Simulation summary

Task: estimate the r²SCAN molecular dynamics result for the recoil ejection of Hf from the surface of aminated monoclinic HfO2 (001) carrying 3.8 μ-NH2 per nm² plus 3.8 μ-OH per nm² (kick along the outward normal to the Hf atom, which has 5 Hf-O and 1 Hf-N bonds to the surface and lies 2.15 Å below the highest atom, 1.06 nm² cell at 0 K, one trajectory after a recoil of 12.29 eV, the departing fragment being the kicked atoms with any ligands that hung on them, less any that have broken away) (remark: may be off, as the trajectory didn't conserve energy well).
Answer: rise of the departing fragment (at 14.8 fs) 0.52 Å, rise of the departing fragment (at 31.3 fs) 1.01 Å, rise of the departing fragment (at 50.8 fs) 1.50 Å, rise of the departing fragment (at 76.3 fs) 2.02 Å, rise of the departing fragment (at 109.3 fs) 2.51 Å and rise of the departing fragment (at 154.3 fs) 3.02 Å